Crystal & Symmetry & Case & Functional & Remark & Result \\
\hline
monoclinic HfO2 & P21/c & In on Hf's site next to a vacancy of O, charge +2, spin 1/2, on the O site with 3 Hf at a mean 2.08 Å, about C1 symmetry & HSE06 & - & net spin on all the Hf atoms -0.03 electrons; net spin on all the In atoms 0.00 electrons; net spin on all the O atoms 1.03 electrons \\
monoclinic ordered Hf₀.₅Zr₀.₅O₂ & Pc & Ti substituting for Hf (Ti_Hf), polar orthorhombic phase, Hf and Zr in alternate (001) planes, charge +2, spin 1, about C1 symmetry & DD-PBE0 on HSE06 geometries & a lower, rearranged state exists & net spin on all the Hf atoms -0.01 electrons; net spin on all the O atoms 2.10 electrons; net spin on all the Ti atoms -0.06 electrons; net spin on all the Zr atoms -0.03 electrons \\
hafnon (HfSiO₄) & - & missing Si atom (v_Si), charge +1, spin 3/2, about Cs symmetry & r²SCAN on HSE06 geometries & this charge is never the stable one; a lower, rearranged state exists; the state is in doubt; the ground state is unsure & net spin on all the Hf atoms -0.03 electrons; net spin on all the O atoms 3.04 electrons; net spin on all the Si atoms -0.01 electrons \\
α-quartz SiO2 & P3221 & Hf on Si's site next to a vacancy of O, charge +1, spin 1/2, about C1 symmetry & PBEsol on HSE06 geometries & this charge is never the stable one & net spin on all the Hf atoms 0.28 electrons; net spin on all the O atoms 0.30 electrons; net spin on all the Si atoms 0.42 electrons \\